First-principles data

## Na₄InBr₅(100) surface (I4/m), 4.8 Å thick
LDA results
remark: doubtful: it includes the strain energy of another functional's geometry
surface energy: 0.28 J/m²

## LaIrGe₂(001) surface (Cmcm), 4.4 Å thick
HSE results
work function: 3.89 eV

## NiP₂ (Pnnm), Cu substitutional on Ni (Cu(Ni)), site fraction 1/8
r²SCAN results
substitution energy: 1.79 eV

## MgBiO3 (R3), Sc substituting for Mg (site 2 of 2), 1 in 8
HSE results
remark: doubtful
calculated widest gap near the Fermi level: 1.689 eV